Task: estimate the r2SCAN+rVV10 result for Ag2SbTe3 (space group Immm).
Answer: closest Ag–Te contact distance 2.93 Å and closest Sb–Te contact distance 2.97 Å

Q: What does DFT-r2SCAN give for Pd2Mg9Y3 (space group Immm)?
A: The closest Mg–Pd contact distance is 2.77 Å, the smallest magnesium–magnesium separation d_min is 2.87 Å, the closest Y–Pd contact distance is 2.94 Å and the closest Y–Mg contact distance is 3.28 Å.

Q: What does DFT-r2SCAN give for Sr3Pt4Ga4 (space group I-43m)?
A: The closest Pt–Ga contact distance is 2.42 Å and the closest Sr–Ga contact distance is 3.21 Å.

Task: estimate the DFT-r2SCAN result for PdHf2 (space group I4/mmm).
Answer: closest Hf–Pd contact distance 2.88 Å

Task: estimate the DFT-r2SCAN result for columbium (space group Fddd).
Answer: smallest niobium–niobium separation d_min 2.74 Å

Q: What does DFT-r2SCAN give for CsCuF6 (space group R-3m)?
A: The closest Cu–F contact distance is 1.76 Å and the closest Cs–F contact distance is 3.06 Å.

Task: estimate the DFT-r2SCAN result for Ni4TiZrHfAs4 (space group Pm).
Answer: closest Ni–As contact distance 2.37 Å, closest Ti–As contact distance 2.50 Å, closest Hf–Ni contact distance 2.71 Å and closest Zr–As contact distance 2.73 Å

Task: estimate the DFT-r2SCAN result for RhBa2TeO6 (space group R-3m).
Answer: closest Te–O contact distance 1.95 Å, closest Rh–O contact distance 2.04 Å and closest Ba–O contact distance 2.92 Å

Task: estimate the DFT-r2SCAN result for Ga2Pt3Sr (space group P6/mmm).
Answer: closest Pt–Ga contact distance 2.56 Å and closest Sr–Ga contact distance 3.28 Å

Task: estimate the r2SCAN+rVV10 result for CeLiCs2At6 (space group Fm-3m).
Answer: closest Li–At contact distance 3.00 Å, closest Ce–At contact distance 3.18 Å and closest Cs–At contact distance 4.37 Å

Task: estimate the r2SCAN+rVV10 result for GaAgI2Br2 (space group P1).
Answer: closest Ga–Br contact distance 2.36 Å, closest Ga–I contact distance 2.55 Å and closest Ag–Br contact distance 2.71 Å

Q: What does r2SCAN+rVV10 give for K5As4 (space group C2/m)?
A: The smallest arsenic–arsenic separation d_min is 2.41 Å and the closest K–As contact distance is 3.39 Å.

Q: What does DFT-r2SCAN give for Au5Ag2La5 (space group C2/m)?
A: The closest Ag–Au contact distance is 2.74 Å, the smallest gold–gold separation d_min is 2.96 Å, the closest La–Au contact distance is 3.10 Å and the closest La–Ag contact distance is 3.16 Å.

Task: estimate the DFT-r2SCAN result for Co4AlGe3 (space group R3).
Answer: closest Co–Ge contact distance 2.34 Å and closest Co–Al contact distance 2.41 Å

Q: What does DFT-r2SCAN give for Pt3Si (space group I4/mcm)?
A: The closest Pt–Si contact distance is 2.41 Å.

Task: estimate the DFT-r2SCAN result for SnPtAcO6 (space group P-31c).
Answer: closest Pt–O contact distance 1.98 Å, closest Sn–O contact distance 2.07 Å and closest Ac–O contact distance 2.53 Å